the transfer of one nitrogen atom from N$_2$O* to the surface, leaving NO*, on Mo(110) initially covered with 2.3 EtCp groups/nm² (lateral cell area: 1.75 nm²) was studied in harmonic transition-state theory on optB88-vdW//rev-vdW-DF2 (remark: the same calculation in rev-vdW-DF2 missed its lab check on clean surfaces' barriers), where its log10 of the reverse rate coefficient in s⁻¹ per surface site at 300 °C, for unit coverages of the reacting species equals -6.0 and its log10 of the reactive sticking coefficient at 300 °C, neglecting site blocking by the layer equals 0.0.

Within harmonic transition-state theory on r²SCAN+rVV10//rev-vdW-DF2, SiH$_3$CH$_3$* → CH$_3$* + SiH$_3$* on the (111) face of NiSi, Ni/Si-terminated, with 6.9 Cl nm⁻² preadsorbed (lateral cell area: 1.16 nm²) (remark: the same calculation in rev-vdW-DF2 missed its lab check on clean surfaces' barriers; the layer rearranges into a higher form than its reference, and a lower one may exist; the barrier may be too high, as the path starts above the reactants' lowest state; the saddle has no imaginary mode on a rigid slab) is found to have a log10 of the reverse rate coefficient in s⁻¹ per surface site at 300 °C, for unit coverages of the reacting species of -8.3.

Within harmonic transition-state theory on optB88-vdW//rev-vdW-DF2, the reaction SiH3CH3* → CH3* + SiH3* on Si-terminated tetragonal MoSi2(112) precovered with 6.5 Br per nm² (1.24 nm² cell) (remark: the same calculation in rev-vdW-DF2 missed its lab check on clean surfaces' barriers; the surface itself rearranges; the layer rearranges into a higher form than its reference, and a lower one may exist; the layer has a lower arrangement that the search missed) is found to have a log10 of the reverse rate coefficient in s⁻¹ per surface site at 300 °C, for unit coverages of the reacting species of -11.4.

the reaction Rh(acac)(cod)* → Rh(cyclo[CCH2CH2CHCHCH2CH2CH])(acac)* + H* on Rh(211) (acac: acetylacetonate, cod: 1,5-cyclooctadiene) was studied in harmonic transition-state theory on RPBE//rev-vdW-DF2 (remark: an adsorbate's ring lies on the surface, and has nearly left its metal), where its log10 of the reverse rate coefficient in s⁻¹ per surface site at 300 °C, for unit coverages of the reacting species equals 7.3.